{"formula": "VFeSb", "sg": "F-43m", "case": "at 2.5 GPa", "xc": "MS-PBEl", "calculated lowest direct band-gap energy E_dir [eV]": 1.404}
{"formula": "LiNbO3-type lithium tantalate", "case": "+0.8% biaxial strain in the (10-10) plane", "xc": "GW (G0W0@PBEsol)", "calculated lowest direct band-gap energy E_dir [eV]": 5.503, "experiment": "unstrained LiTaO3 (R3c): smallest direct gap = 4.9 eV (298 K)"}
{"formula": "Al₂Cs₂P₂S", "sg": "#12", "xc": "mBJ", "calculated lowest direct band-gap energy E_dir [eV]": 2.894}
{"formula": "rhombohedral KNbO3", "sg": "R3m", "case": "+0.75% uniaxial strain along [1-100]", "xc": "TM", "remark": "doubtful: the cells may differ in a second way, such as a distortion that only some of them made, so their differences needn't come from the stated change", "calculated lowest direct band-gap energy E_dir [eV]": 3.392}
{"formula": "gallium(III) telluride", "sg": "#109", "xc": "optPBE-vdW", "calculated lowest direct band-gap energy E_dir [eV]": 1.058}
{"formula": "ordered Ta₀.₇₅Nb₀.₂₅CoGe", "sg": "#215", "case": "+1% uniaxial strain along [110], other dimensions held", "xc": "DFT-HSE06", "calculated lowest direct band-gap energy E_dir [eV]": 1.957, "strain energy [meV/atom]": 1.704, "uniaxial normal stress (compression negative) [GPa]": 3.611}
{"formula": "ordered In₀.₄Al₀.₆Sb₀.₈As₀.₂", "sg": "#160", "xc": "DFT-HSE06", "calculated lowest direct band-gap energy E_dir [eV]": 0.563, "hole eff. mass (directional harmonic avg.) [m_0]": 0.162}
{"formula": "Ag2Sc2S3Se", "sg": "C2", "case": "+2% biaxial strain in the (001) plane", "xc": "PBEsol0", "calculated lowest direct band-gap energy E_dir [eV]": 3.710}